Simulation summary

Within DD-r2SCAN, migration of the F_O–V_O pair in α-Al2O3 [R-3c] (path: the lowest for long-range travel, charge +1) (remark: a rival form or path lies close; not checked against measurements) is found to have a lowest eigenvalue of the saddle-point elastic dipole tensor relative to the orientation-averaged ground state (positive for lattice expansion) of -2.7 eV, a middle eigenvalue of ΔP = P_saddle − ⟨P_ground state⟩, with ⟨ ⟩ the average over orientations (positive for lattice expansion) of 5.8 eV and a largest principal value of the saddle-point elastic dipole tensor relative to the orientationally averaged ground-state dipole tensor (positive for lattice expansion) of 10.9 eV.

Fluorine diffusing interstitially in tetragonal GeO2 (path: the lowest for long-range travel along one line, charge -1) was studied in r²SCAN (remark: a rival form or path lies close; not checked against measurements), where its lowest eigenvalue of the saddle-point elastic dipole tensor relative to the orientation-averaged ground state (positive for lattice expansion) equals -1.9 eV, its middle eigenvalue of ΔP = P_saddle − ⟨P_ground state⟩, with ⟨ ⟩ the average over orientations (positive for lattice expansion) equals 2.1 eV and its largest principal value of the saddle-point elastic dipole tensor relative to the orientationally averaged ground-state dipole tensor (positive for lattice expansion) equals 6.0 eV.

S migration by the interstitial mechanism in β-Ga2O3 [C2/m] (path: the lowest for long-range travel along one line, charge 0) was studied in PBEsol (remark: a rival form or path lies close; not checked against measurements), where its lowest eigenvalue of the saddle-point elastic dipole tensor relative to the orientation-averaged ground state (positive for lattice expansion) equals -9.0 eV, its middle eigenvalue of ΔP = P_saddle − ⟨P_ground state⟩, with ⟨ ⟩ the average over orientations (positive for lattice expansion) equals -4.0 eV and its largest principal value of the saddle-point elastic dipole tensor relative to the orientationally averaged ground-state dipole tensor (positive for lattice expansion) equals 3.5 eV.

Within PBEsol, argon diffusing interstitially in ferroelectric orthorhombic HfO2 (path: the lowest for long-range travel along one line, charge 0) (remark: not checked against measurements) is found to have a lowest eigenvalue of the saddle-point elastic dipole tensor relative to the orientation-averaged ground state (positive for lattice expansion) of -13.5 eV, a middle eigenvalue of ΔP = P_saddle − ⟨P_ground state⟩, with ⟨ ⟩ the average over orientations (positive for lattice expansion) of 4.6 eV and a largest principal value of the saddle-point elastic dipole tensor relative to the orientationally averaged ground-state dipole tensor (positive for lattice expansion) of 4.8 eV.

Al migration by the vacancy mechanism in 4H-SiC [P63mc] (path: the lowest for long-range travel within one plane, on Si's site, paired with a vacancy of Si, charge -1) was studied in r²SCAN (remark: a rival form or path lies close; the pair may not be bound; the supercell may bias an open shell's anisotropy; not checked against measurements), where its lowest eigenvalue of the saddle-point elastic dipole tensor relative to the orientation-averaged ground state (positive for lattice expansion) equals 5.1 eV, its middle eigenvalue of ΔP = P_saddle − ⟨P_ground state⟩, with ⟨ ⟩ the average over orientations (positive for lattice expansion) equals 8.4 eV and its largest principal value of the saddle-point elastic dipole tensor relative to the orientationally averaged ground-state dipole tensor (positive for lattice expansion) equals 31.9 eV.

Ta migration by the interstitial mechanism in diamond cubic Si [Fd-3m] (path: the lowest for long-range travel, charge 0) was studied in PBEsol (remark: a change of spin could lower the barrier; the same calculation in r2SCAN missed its lab check), where its lowest eigenvalue of the saddle-point elastic dipole tensor relative to the orientation-averaged ground state (positive for lattice expansion) equals 8.7 eV, its middle eigenvalue of ΔP = P_saddle − ⟨P_ground state⟩, with ⟨ ⟩ the average over orientations (positive for lattice expansion) equals 8.7 eV and its largest principal value of the saddle-point elastic dipole tensor relative to the orientationally averaged ground-state dipole tensor (positive for lattice expansion) equals 9.0 eV.